Computed values

DFT-r2SCAN run on crystalline Zr₃HfC₄/a-ZrO₂ interface, with 4.5 O/nm² at the interface (remark: a learned potential made the glass) finished: work function of the separated electrode = 4.605 eV
DFT-r2SCAN run on Ni₅Ga₃/AlGaAs₂(001) interface finished: energy per unit interface area = 1.18 J/m²
r2SCAN+rVV10 run on P21212 Pd7Se4(100) on Pm-3m VIr3(100) finished: work of separation = 3.86 J/m², minimum atom–atom distance between film and substrate = 2.42 angstrom, work function difference (Pd₇Se₄ minus VIr₃) = -0.15 eV
r2SCAN+rVV10 with HSE06 band edges run on hexagonal CuI(10-10)/trigonal La₂O₂Se(0001) heterojunction finished: valence band offset E_v(CuI) − E_v(La₂O₂Se) = 0.55 eV, conduction band offset E_c(CuI) − E_c(La₂O₂Se) = -0.11 eV
HSE06 with r2SCAN's spin-orbit shift run on vertical HfSSe/MoS₂ heterostructure of monolayers finished: theoretical bandgap of MoS₂ = 2.074 eV, theoretical bandgap of HfSSe = 1.411 eV
dielectric-dependent PBE0 run on a-HfO₂/InAs (remark: a learned potential made the glass; this method failed its lab check) finished: theoretical energy gap of the insulator = 6.233 eV
r2SCAN+rVV10 run on 3C-Ag(110) on an orthorhombic Ba₃P₄(010) substrate finished: minimum atom–atom distance between film and substrate = 2.45 angstrom, interfacial dipole = 1.59 eV
r2SCAN with HSE06 band edges run on NbNi₃/ZnO(0001) interface (remark: this method failed its lab check) finished: n-type barrier height = -0.38 eV, p-type barrier height = 2.88 eV
r2SCAN+rVV10 run on P-4m2 InGaP2(112) [zincblende (110)] on Fd-3m Si(110), fit 2 finished: work of separation = 2.67 J/m², d_min across the interface = 2.26 angstrom, interfacial dipole = -0.27 eV
r2SCAN+rVV10 run on tetragonal CoSn₂(101) on a rhombohedral In₆WO₁₂(12-3-1) substrate finished: minimum atom–atom distance between film and substrate = 1.90 angstrom, interfacial dipole = -0.26 eV
r2SCAN with hybrid band edges run on amorphous Ti0.6Si0.4O2 on AlGaAs2 (remark: a learned potential made the glass; this method failed its lab check) finished: conduction-edge offset (Ti₀.₆Si₀.₄O₂ relative to AlGaAs₂) = 0.273 eV, valence-edge offset (barrier for holes) = 4.11 eV
r2SCAN+rVV10 run on cubic RuAl(100) on a rhombohedral Ti₈C₅(01-12) substrate finished: work of separation = 6.48 J/m², minimum atom–atom distance between film and substrate = 1.98 angstrom, work function difference (RuAl minus Ti₈C₅) = 0.89 eV